Calculated properties

With r2SCAN on HSE06 geometries, we obtain for titanium on the zirconium site in monoclinic ZrO<sub>2</sub> (charge -1, spin 1/2, about C1 symmetry, nucleus: Zr with 7 O at 2.08 to 2.27 Å, 3.45 Å from the atom with the most spin) (remark: not checked against measurements) a ⁹¹Zr nuclear quadrupole coupling constant (NQCC) of -18.4 MHz.